First-principles data

An F atom (bonded to W) of intact adsorbed WF6 on hydroxylated α-Al₂O₃(0001) (15.3 bridging OH/nm²) (θ = 0.73 nm⁻²) was studied in r2SCAN ΔSCF on r2SCAN+rVV10 geometries (remark: not checked against measurements; a bond of the surface opens), where its initial-state part of the F 1s shift (relative to F bonded to W in gaseous WF6) equals -2.10 eV.
An F atom (bonded to Ta; F-Ta 1.84 Å) of intact adsorbed TaF5 on bare Cu(111) slab (θ = 1.14 nm⁻²) was studied in r2SCAN ΔSCF on r2SCAN+rVV10 geometries (remark: not checked against measurements), where its initial-state part of the F 1s shift (relative to F bonded to Ta in gaseous TaF5, 1.84 Å from its heavy neighbour, after adding the adsorbate-free surface's work function) equals -0.51 eV.
An F atom (in C4F6, which has no bond to the surface; bonded to C; F-C 1.30 Å; one of 2 alike) of reacted octafluorocyclobutane (split into C4F6 (with no bond to the surface) and 2 × F (on Si)) on clean (100) surface of silicon with p(2×2) ordering of buckled dimers (θ = 0.85 nm⁻²) was studied in r2SCAN ΔSCF on r2SCAN+rVV10 geometries (remark: not checked against measurements; other products may be lower), where its initial-state part of the F 1s shift (relative to F bonded to C in gaseous C4F8) equals 0.49 eV.
An F atom (in F5Mo; bonded to Mo; F-Mo 1.91 Å) of the adsorbed product of the step N-H* + MoF6 → N-MoF5* + HF on β-Si₃N₄(0001) surface with 6.0 NH₂ and 6.0 NH groups per nm² (θ = 0.67 nm⁻²) was studied in r2SCAN ΔSCF on r2SCAN+rVV10 geometries (remark: not checked against measurements; the product may have lower forms), where its initial-state part of the F 1s shift (relative to F bonded to Mo in gaseous MoF6) equals -5.20 eV.
An F atom (bonded to Xe, and to Hf of the surface) of intact adsorbed XeF2 on hydroxylated monoclinic HfO₂ (-111) facet with 2.3 terminal OH and 2.3 μ-OH groups per nm² (θ = 0.76 nm⁻²) was studied in r2SCAN ΔSCF on r2SCAN+rVV10 geometries (remark: not checked against measurements; at best metastable, as a reacted form is lower), where its initial-state part of the F 1s shift (relative to F bonded to Xe in gaseous XeF2) equals 0.93 eV.
An F atom (bonded to Ti of the surface) of the adsorbed product of the step MoF6 → MoF5* + F* on bare TiN (100) substrate (θ = 0.86 nm⁻²) was studied in r2SCAN ΔSCF on r2SCAN+rVV10 geometries (remark: not checked against measurements; the program warned about the relaxation's electronic state; may be in another magnetic state; the product may have lower forms), where its initial-state part of the F 1s shift (relative to F bonded to Mo in gaseous MoF6, after adding the adsorbate-free surface's work function) equals -4.16 eV.